Simulation summary

GFN1-xTB (tight binding) predicts that zinc-blende InP (space group F-43m) (-0.75% biaxial strain in the (110) plane) has a ΔE vs. the undeformed cell of 1.032 meV atom⁻¹ and a mean in-plane stress σ∥ (positive = tensile) of -0.841 GPa.